Q: What does r²SCAN+rVV10 give for the band of the torsion of OH bonded to Si (one mode per cell) at the reacting site before the step Zn-O-H* + Hf(NMe2)4 → Zn-O-Hf(NMe2)3* + HNMe2 (earlier: ZnMe2 binds at O-H and loses Me as CH4, then H2O replaces the grafted group's Me with OH, releasing CH4) on Q³ α-cristobalite SiO$_{2}$(101) surface (4.9 SiOH nm⁻²) (1.6 nm² cell)?
A: The participation of the named motion in the band is 80 %.